HSE predicts that orthorhombic Zn2Hg2SSe2Te [Amm2] (lattice fixed to that of Zn2Cd2SSe2Te) has an average nearest-neighbor distance ⟨dNN⟩ of 2.502 Å and a mean Hg-site bond distance (CN = 4) of 2.671 Å. r²SCAN predicts that orthorhombic BaCa2Zn11 [Immm] (shear strain of +3.38% between the [001] and [100] directions) has an average nearest-neighbor distance ⟨dNN⟩ of 2.703 Å, a shortest center-to-vertex distance in the Zn coordination polyhedron of 2.565 Å and a longest Zn–neighbour distance in the first coordination sphere of 3.140 Å. r²SCAN predicts that cubic Mg2GeSe4 [Fd-3m] (+1.5% (001) biaxial strain, out-of-plane dimension fixed) has an average nearest-neighbor distance ⟨dNN⟩ of 2.510 Å, a shortest center-to-vertex distance in the Mg coordination polyhedron of 2.703 Å and a longest Mg–neighbour distance in the first coordination sphere of 2.724 Å. HSE predicts that tetragonal CsRbPb2Br6 [P4/mmm] (shear strain of +1.2% between the [110] and [001] directions) has an average nearest-neighbor distance ⟨dNN⟩ of 3.217 Å, a shortest center-to-vertex distance in the Cs coordination polyhedron of 4.204 Å and a longest Cs–neighbour distance in the first coordination sphere of 4.243 Å. HSE predicts that orthorhombic Nb2MoO8 [Cmm2] (under uniaxial strain of -2.4% in the [010] direction) (remark: doubtful: two programs disagree under PBEsol) has an average nearest-neighbor distance ⟨dNN⟩ of 1.820 Å, a shortest center-to-vertex distance in the Nb coordination polyhedron of 1.766 Å and a longest Nb–neighbour distance in the first coordination sphere of 2.213 Å. HSE gives rhombohedral MgPb4S5 [R-3m] (under uniaxial strain of -1.5% in the [11-20] direction, other dimensions fixed) an average nearest-neighbor distance ⟨dNN⟩ of 2.861 Å, a shortest center-to-vertex distance in the Mg coordination polyhedron of 2.690 Å and a longest Mg–neighbour distance in the first coordination sphere of 2.746 Å. GGA-PBEsol predicts that monoclinic KHgSe [C2/m] (lattice fixed to that of KHgS) has an average nearest-neighbor distance ⟨dNN⟩ of 2.852 Å and a mean Se-site bond distance (CN = 7) of 3.000 Å. GGA-PBEsol predicts that hexagonal Ti2CuAl3 [P63/mmc] (shear strain of +3.6% between the [11-20] and [0001] directions) has an average nearest-neighbor distance ⟨dNN⟩ of 2.565 Å, a shortest center-to-vertex distance in the Ti coordination polyhedron of 2.797 Å and a longest Ti–neighbour distance in the first coordination sphere of 3.215 Å.